DFT results

PBEsol at r²SCAN's lattice predicts that the complex formed by Y replacing La and Si replacing La in A-La2O3 (q = +1, point group C1, approximately Cs) has a mean distance from Si to 4 O neighbours (for the defect's Si) of 1.669 Å.
PBEsol at r²SCAN's lattice predicts that Si on Hf's site next to Y on Hf's site in HfSiO4 (I41/amd) (charge -1, Cs symmetry) has a mean distance from Si to 4 O neighbours (for the defect's Si, 96-site cell, one k-point) of 1.796 Å.